Calculated properties

Q: What does PET-OMat-S (machine-learned potential) give for CSi5Ti8 in I-4?
A: The min. optical phonon freq. at Γ (imag. as negative) is 97.43 cm^-1.

Task: estimate the PET-MAD-S 1.6+D3(BJ) (machine-learned potential) result for AlFrO2 in Fd-3m.
Answer: min. optical phonon freq. at Γ (imag. as negative) 95.66 cm^-1